DFT results

When FeO6TaZr (P42nm, No. 102) is calculated with spin-polarised G0W0@r2SCAN (with PBEsol+U's spin-orbit coupling added), the conduction band edge spin splitting (r2SCAN+G0W0 with SOC) is 0.00 eV, the fundamental gap from one-shot GW on top of r2SCAN with SOC included is 3.41 eV and the onset of unoccupied d states measured from the conduction band bottom (G0W0+SOC, r2SCAN starting point) is 0.00 eV.